Calculations on Au2Ca in Imma with RPBE (remark: not checked against measurements) yield a λ of 0.387, a transport electron-phonon coupling constant λtr along a of 0.356, a transport electron-phonon coupling constant λtr along b of 0.409, a λtr,c of 0.368 and a logarithmically averaged phonon energy ħω_log of 5.50 meV. With DD-r²SCAN, we obtain for a defect pair of sulfur on a lattice site and oxygen in an interstitial position (S_Si–O_i) in Si (net magnetization 1 μB (q = +1), 0 μB (q = 0), metastable geometry for q = 0) (remark: the carrier changes its orbital on the way; from an extrapolated curve; such barriers missed their lab check, and real ones can be far lower) a classical electron capture barrier at charge +1 from the configuration coordinate diagram of 0.02 eV and a Marcus activation energy for electron capture by the defect in charge state +1 of 0.00 eV. With r²SCAN, we obtain for a Ga atom (neighbours O at 1.81, 1.82, 1.85 and 1.88 Å; nearest metal Ga at 2.93 Å) in amorphous In-Ga-Zn oxide (In:Ga:Zn = 3:2:1) (defect-free, quenched sample 4) (remark: not checked against measurements; a learned potential made the glass) an initial-state Ga 1s binding energy relative to the average for gallium in the defect-free film of -0.02 eV. With r²SCAN, we obtain for a tantalum-for-zinc substitution (TaZn) in zinc-blende ZnS in F-43m (remark: the spin is unsure) a number of unpaired electrons (q = +3) of 0.0, a number of unpaired electrons (q = +2) of 1, a number of unpaired electrons (q = +1) of 2, a number of unpaired electrons (q = 0) of 3, a μ_Ta in the PAW sphere at defect charge state q = +2 of 0.65 μB and a μ_Ta in the PAW sphere at defect charge state q = +1 of 1.25 μB. With harmonic transition-state theory on r²SCAN+rVV10//rev-vdW-DF2, we obtain for the reaction CCHCHCHCHC* → 2 CHCHC* on Si/Ti-terminated C54-TiSi2(131) (axes a < b < c) (remark: the same calculation in rev-vdW-DF2 missed its lab check on barriers) a log10(kf/s⁻¹) at 200 °C of 1.5, a log10(kf/s⁻¹) at 300 °C of 3.6, a log10(kf/s⁻¹) at 400 °C of 5.1 and a log10 kb (s⁻¹ per site, unit coverages) at 300 °C of -0.2. With rev-vdW-DF2//r²SCAN+rVV10, we obtain for SnCl4 adsorbed on bare monoclinic HfO2(-111) (coverage 0.76 per nm², intact) (remark: not checked against measurements) an electronic adsorption energy ΔE_ads, exothermic negative of -2.33 eV. Calculations on polar orthorhombic (Pca21) Hf0.75Zr0.25O2 with Ti on 6.25% of the cation sites (stress-free, one quasi-random Hf23Zr7Ti2O64 cell, single domain, axis 1 the long one and 3 along the polarization as counted from fluorite) with HSE06 (remark: not checked against measurements) yield an elastic constant C44 of 91 GPa, an elastic constant C55 of 73 GPa and an elastic constant C66 of 123 GPa. With ωB97M-V/SMD//B3LYP-D4, we obtain for Ge–Si bond cleavage in Ge(SiH3)(OH)2-SiH3 (SiGe cluster model) by HF with acetic acid in aqueous solution (microsolvated by 3 additional H2O, c(preassociated etchant) = 1 mol/L, associative path) (remark: this method missed its lab check) a G_rel of the reactant complex (RC) at 25 °C, with the infinitely separated reactants set to zero of 15.3 kJ/mol. With r²SCAN, we obtain for a defect pair of oxygen in an interstitial position and the silicon vacancy (O_i–V_Si) in CaSi2 in R-3m (vacancy at the Si 6c site, NN shell Si at 2.38 Å) a relaxation volume in a 192-site supercell of -3.4 Å^3, a d_min(defect–Si) of 1.70 Å, a distance from the O defect atom to the center of the vacant site of 2.81 Å and a Q_Bader(O), defect atom of -1.63 e. With r²SCAN on r²SCAN+rVV10 geometries, we obtain for a surface Rh atom (bonded to 9 Rh, and to Cl of the adsorbate; 0.1 Å above the adsorbate-free surface's top heavy atom) beside intact adsorbed PCl3 on adsorbate-free Rh(111) (adsorbed at an areal density of 1.01/nm²) (remark: at best metastable, as a reacted form is lower) a Bader atomic charge q(Rh) in the electronic ground state of 0.06 e and a net Bader charge of the core-ionized rhodium atom, core-hole charge included of -0.06 e. With transition-state theory on r²SCAN+rVV10, we obtain for Fe adatom at a close-packed W(110) step (remark: this method missed its lab check on barriers; the slab's magnetism may be an artefact; the prefactor is assumed, and may be tenfold off) a rate constant k(25 °C) per path for descent of the step by the exchange mechanism of 4.5e-16 s⁻¹, a rate constant k(100 °C) per path for descent of the step by the exchange mechanism of 1.5e-10 s⁻¹, a rate constant k(250 °C) per path for descent of the step by the exchange mechanism of 0.00031 s⁻¹ and a rate constant k(400 °C) per path for descent of the step by the exchange mechanism of 0.97 s⁻¹. Calculations on the reaction SnH2* → Sn* + H2(g) (elimination from an adsorbed fragment; the group's H leaves with one of its own H atoms) bridging the two atoms of one dimer (Ge and Ge) on otherwise H-covered Si(001)-2×1, with its top layer of Ge (2.36 nm² supercell) with r²SCAN+rVV10 (remark: its k-points omit Γ, so the gap may be too wide) yield a slab HOMO energy vs. vacuum before reaction of -5.07 eV, a position of the initial slab's lowest empty electronic state relative to E_vac of -3.19 eV, a vacuum-referenced highest occupied level of the reacted slab once any volatile product has desorbed of -4.77 eV and an energy of the slab's lowest unoccupied state relative to the vacuum level after reaction and removal of any gas-phase product of -3.79 eV. Calculations on WF6 adsorbed on a bare TaC(100) slab (adsorbed without dissociation, 0.78/nm²) with vdW-DF2 (remark: the same calculation in r2SCAN+rVV10 missed its lab check) yield an electronic adsorption energy ΔE_ads, exothermic negative of -2.79 eV. Calculations on an O atom (neighbours Zn at 2.00 Å (which has 3 O), Zn at 2.02 Å (4 O), In at 2.11 Å (4 O), In at 2.31 Å (6 O); 2.66 Å from the defect) at an O vacancy (charge 0; the missing O was bonded to 2 In and 2 Zn; nearest metals In at 1.8 Å, Zn at 1.8 Å, Zn at 2.5 Å, In at 2.7 Å and Zn at 3.1 Å) in a-In-Zn-O (cation ratio In:Zn = 1:2) (broadening = 1 eV, energy calibrated to expt. ZnO peak) with LAK with a full core hole on r²SCAN geometries (remark: not checked against measurements; a learned potential made the glass) yield an O K-edge absorption intensity at the top of peak 1 of 3 (as a cross section) of 1.03 Mb, an oxygen K-edge photoabsorption cross section at peak 2 of 3 of 0.51 Mb and a peak absorption cross section σ_peak at the oxygen K edge (3rd peak out of 3) of 0.43 Mb. With RPBE on rescaled r²SCAN geometries, we obtain for an excess oxygen atom in a-Mo36Si18N46 (in one cell, at the most stable site, with nearby atoms Si 1.67, Mo 2.14, Mo 2.16, Mo 2.46 Å away, without zero-point energy) (remark: not checked against measurements; a most stable site has a host atom moved to another place, and a lower one may have been missed; a learned potential made the glass) an absorption energy per atom at the most stable site relative to triplet-state O2 gas of -3.02 eV. Calculations on a free-standing 0.69 nm thick (100) film of NbAs in I4_1md (slab of 4 atomic layers, ordered F adlayer (2.4 atoms/nm²) on the top surface, 300 K, transport along [010]) with RPBE on rescaled r²SCAN geometries (remark: not checked against measurements; a slightly lower magnetic state may exist) yield a ballistic Landauer conductance per width of 3.09 G₀/nm, a ballistic conductance normalised to cross-sectional area of 0.343 ×10¹⁵ S/m², a Sharvin conductance per unit area relative to the bulk value of 6.41 and a (σ/τ)/(σ/τ)_bulk at equal constant τ of 2.96. Calculations on F_i point defect near the interface of a-Al2O3 on a-InGaZn4O7 (a-InGaZn4O7, distance to interface 1 = 7.0 Å, q = +1: bonds to 1 In + 1 Zn, q = -1: bonds to 1 In + 1 Zn) with HISS (remark: one site in one model; a metastable level in HSE06; the same calculation in HSE06 missed its lab check) yield a (0/-1) charge transition level above the a-InGaZn4O7 VBM of 1.30 eV. Calculations on the reaction CH3OH* → CH3O* + H* on Mo(110) with 1.1 toluene per nm² preadsorbed (surface cell area 1.75 nm²) with rev-vdW-DF2 (remark: not checked against measurements) yield a reaction energy E_rxn, non-interacting separate adsorbates of -1.62 eV. With PBEsol on r²SCAN geometries, we obtain for an indium-for-iridium substitution (InIr) in IrO2 in P4_2/mnm (remark: not checked against measurements) an In impurity formation energy, referenced to bulk In and bulk Ir of -1.27 eV. Calculations on In on C's site in 3C-SiC in F-43m (charge +1, 2 unpaired electrons, no free-carrier scattering, 1e20 defects/cm³) with HSE06 (partly with r²SCAN force constants) + T-matrix and Boltzmann transport (remark: the same calculation in r2SCAN missed its lab check on dopants that give free carriers; the defect's scattering is probably a little low; leaves out scattering by the defect's spin or reorientation; rough, as its electronic state depends on the k-points) yield an avg. phonon-defect relaxation rate 1/τ_def (f = 2 THz) of 5.5 ns⁻¹, an avg. phonon-defect relaxation rate 1/τ_def (f = 3 THz) of 550 ns⁻¹, an avg. phonon-defect relaxation rate 1/τ_def (f = 4 THz) of 140 ns⁻¹, an avg. phonon-defect relaxation rate 1/τ_def (f = 6 THz) of 260 ns⁻¹, an avg. phonon-defect relaxation rate 1/τ_def (f = 8 THz) of 220 ns⁻¹ and an avg. phonon-defect relaxation rate 1/τ_def (f = 12 THz) of 160 ns⁻¹. With r²SCAN, we obtain for an O atom (neighbours Zn at 1.89 Å (which has 3 O), Zn at 1.89 Å (4 O), Zn at 1.90 Å (4 O); 3.46 Å from the defect) at an O vacancy with one H 2.2 Å away (charge -1; as H on metal; the missing O was bonded to 4 Zn; the metals nearest to the vacant site are Zn at 1.6 Å, Zn at 1.6 Å, Zn at 1.9 Å, Zn at 2.3 Å and Zn at 3.4 Å) in a-In-Zn-O (cation ratio In:Zn = 1:5) (remark: not checked against measurements; a learned potential made the glass; it may ionize in a larger cell; metals trap two of the electrons, and in HSE06 such forms are almost never as stable as charge +1; without the cell's charged background, about 0.2 eV higher per unit of positive charge; with the core hole its sign may differ) an initial-state O 1s binding energy relative to the average for oxygen in the defect-free film of -0.65 eV and an O 1s binding energy shift without final-state effects, relative to the same atom in the absence of the defect of -0.86 eV. Calculations on bismuth diffusion by exchange with a vacancy in Al3Nb in I4/mmm (at an Al lattice site with a paired Al vacancy, rich limits bounded by the pure elements or by spontaneously forming vacancies, no competing compounds included) with optB86b-vdW on r²SCAN geometries (remark: the same calculation in r2SCAN missed its lab check; diffusion in real samples may be far faster) yield a Q with thermal equilibrium vacancies (Nb-rich limit) of 1.80 eV and a Q with thermal equilibrium vacancies (Al-rich limit) of 2.36 eV. With r²SCAN, we obtain for Ti migration by the vacancy mechanism in PtAl2 in Fm-3m (on Al's site, paired with a vacancy of Al) (remark: not checked against measurements; activation energies built on it missed their lab check) an activation energy for migration in three dimensions of 1.18 eV and a highest saddle-point energy for solute jumps, relative to the most stable solute–vacancy pair of 1.05 eV. Calculations on a 4-atom Mo cluster on bare GaN(10-10) (lowest form found, unreacted with the surface) with r²SCAN+rVV10 (remark: this method missed its lab check; the intact adatom is only metastable; rests on an intact structure that is metastable against reacting with the surface) yield an energy per atom to break the cluster up completely into isolated adatoms on the surface of 1.21 eV and an adatom detachment energy (one atom, final state an isolated adatom) of 1.85 eV. Calculations on a defect pair of a beryllium-for-aluminum substitution and a silicon-for-aluminum substitution (BeAl–SiAl) in AlN (charge +1, spin 1/2, about Cs symmetry, nucleus: N with 4 Al at 1.89 Å, 2.89 Å from the atom with the most spin) with HSE06 yield an a_iso(¹⁴N) of 3.60 MHz, a nitrogen-14 anisotropic hyperfine parameter (A∥ − a)/2 of 2.56 MHz, a quadrupolar coupling constant CQ for nitrogen-14 of 0.20 MHz, an asymmetry parameter of the electric-field-gradient (EFG) tensor of 0.39, a spin density integrated over the atom's Voronoi cell of 0.044 electrons and a l = 0 projected spin population in the atom's PAW sphere of 0.002 electrons. With GGA-PBEsol, we obtain for a Mg adatom on bare InP(110) (unreacted with the surface) (remark: the same calculation in r2SCAN+rVV10 missed its lab check; the intact adatom is only metastable) a binding energy relative to the free atom (positive = bound) of 1.68 eV. Calculations on a silicon-for-gallium substitution (SiGa) in ordered Ga0.25Al0.75P in P-43m (ordered alloy) with r²SCAN with HSE06 band edges (remark: this method missed its lab check) yield a highest stable defect charge state of 1 e and a lowest stable charge state q of 0.00 e. Calculations on an H-decorated As vacancy near the Al2O3 interface on the As-terminated GaAs(001) surface (0.7 Å into the GaAs from its upper (001) interface with Al2O3, arsenic-terminated (interface 1)) with r²SCAN (remark: one site in one model; one charge is only metastable; its depth differs with its charge; the same calculation in HSE06 missed its lab check) yield a defect transition level (+2/0) above EV of GaAs of -0.48 eV and a defect transition level (+1/0) above EV of GaAs of -1.29 eV. Calculations on a Ga atom (bonded to 4 O; 3.94 Å from the defect) at an O vacancy holding one H (charge +1; as H on metal; the missing O was bonded to 1 In and 2 Ga; nearest metals Ga at 1.8 Å, Ga at 2.0 Å, In at 2.6 Å, In at 3.3 Å and In at 3.3 Å) in a-In-Ga-O (cation ratio In:Ga = 2:1) with HSE06 on r²SCAN geometries (remark: such values missed their lab check; a learned potential made the glass) yield a quadrupole interaction constant C_Q of the ⁷¹Ga nucleus of 29.7 MHz. Calculations on CH3O adsorbed on Ru(0001) precovered with 2.9 PF3 per nm² (1.02 nm² cell) with rev-vdW-DF2 yield a nearest surface Ru distance from adsorbate O of 2.16 Å, a length of the C–H bond in the adsorbed state of 1.10 Å and a length of the C–O bond in the adsorbed state of 1.44 Å. With PBEsol + defect scattering theory, we obtain for O at a vacancy of Pd near Pd on Al's site in AlPd in P2_13 (remark: not checked against measurements; another form has nearly the same energy) a residual resistivity per atomic percent in the dilute limit of 72.9 μΩ cm per at.%. Calculations on diffusion of the Si vacancy along the coincidence interface of tetragonal MoSi2(110) with Si-terminated 3C-SiC(111) (lattices matched 4:9 by surface cells, in-plane rotation 0.1°, SiC lattice strained to fit by -2% and -2.3%) with RPBE (remark: the same calculation in r2SCAN missed its lab check; an idealized interface) yield a migration barrier in the easiest direction minus the bulk's, plus the segregation energy of -0.11 eV.